Within DFT (r2SCAN), Rb3NaPb2F9 (P-3m1) is found to have an ε2^inter(3 eV) of 0.08 and an ε2^inter(5 eV) of 0.54.
Within DFT (r2SCAN), Hf2RhPt (Pmc21) is found to have an ε2^inter(3 eV) of 17 and an ε2^inter(5 eV) of 12.
terbium dodecaboride (Fm3̄m) was studied in DFT (r2SCAN), where its ε2^inter(3 eV) equals 9.2 and its ε2^inter(5 eV) equals 7.2.
Cu3Ag (C2/m) was studied in DFT (r2SCAN), where its ε2^inter(0.5 eV) equals 18, its ε2^inter(0.75 eV) equals 4.6, its ε2^inter(1 eV) equals 2.0, its ε2^inter(1.25 eV) equals 1.1, its ε2^inter(1.5 eV) equals 0.67 and its ε2^inter(2 eV) equals 5.6.
Within r2SCAN+rVV10, Y₃PtTe (P2₁/m) is found to have an ε2^inter(0.5 eV) of 36, an ε2^inter(0.75 eV) of 33, an ε2^inter(1 eV) of 29, an ε2^inter(1.25 eV) of 24, an ε2^inter(1.5 eV) of 22 and an ε2^inter(2 eV) of 12.
ScRu₂Bi (Fm3̄m) was studied in DFT (r2SCAN), where its ε2^inter(0.5 eV) equals 23, its ε2^inter(0.75 eV) equals 15, its ε2^inter(1 eV) equals 14, its ε2^inter(1.25 eV) equals 18, its ε2^inter(1.5 eV) equals 24 and its ε2^inter(2 eV) equals 31.
Nb6VCr (I4/mmm) was studied in DFT (r2SCAN), where its ε2^inter(0.5 eV) equals 150, its ε2^inter(0.75 eV) equals 91, its ε2^inter(1 eV) equals 49, its ε2^inter(1.25 eV) equals 35, its ε2^inter(1.5 eV) equals 32 and its ε2^inter(2 eV) equals 26.
Within DFT (r2SCAN), Pd₂PtCu₄ (Immm) is found to have an ε2^inter(3 eV) of 10 and an ε2^inter(5 eV) of 6.2.
Within DFT (r2SCAN), CoNiCu (P4/nmm) is found to have an ε2^inter(3 eV) of 12 and an ε2^inter(5 eV) of 4.4.
Within DFT (r2SCAN), La3N2S (P-3m1) is found to have an ε2^inter(0.5 eV) of 5.4, an ε2^inter(0.75 eV) of 26, an ε2^inter(1 eV) of 7.0, an ε2^inter(1.25 eV) of 2.7, an ε2^inter(1.5 eV) of 1.5 and an ε2^inter(2 eV) of 0.47.
Y₆C₂AsSe₃ (C2/m) was studied in DFT (r2SCAN), where its ε2^inter(0.5 eV) equals 3.2, its ε2^inter(0.75 eV) equals 0.62, its ε2^inter(1 eV) equals 0.44, its ε2^inter(1.25 eV) equals 0.41, its ε2^inter(1.5 eV) equals 0.93 and its ε2^inter(2 eV) equals 5.9.
Y₆RhSe₃S₂ (C2/m) was studied in DFT (r2SCAN), where its ε2^inter(0.5 eV) equals 58, its ε2^inter(0.75 eV) equals 32, its ε2^inter(1 eV) equals 27, its ε2^inter(1.25 eV) equals 14, its ε2^inter(1.5 eV) equals 7.5 and its ε2^inter(2 eV) equals 6.3.
Mg₂RhPd₂Zn₅ (P4/mbm) was studied in DFT (r2SCAN), where its ε2^inter(3 eV) equals 10 and its ε2^inter(5 eV) equals 6.1.
Within DFT (r2SCAN), Sr₇Cu₄₄As₂₃ (Fm3̄m) is found to have an ε2^inter(0.5 eV) of 49, an ε2^inter(0.75 eV) of 27, an ε2^inter(1 eV) of 37, an ε2^inter(1.25 eV) of 21, an ε2^inter(1.5 eV) of 11 and an ε2^inter(2 eV) of 13.
Sr2In3Ge (Pmm2) was studied in DFT (r2SCAN), where its ε2^inter(3 eV) equals 13 and its ε2^inter(5 eV) equals 4.7.
La3IrZn (Fmmm) was studied in DFT (r2SCAN), where its ε2^inter(3 eV) equals 12 and its ε2^inter(5 eV) equals 8.1.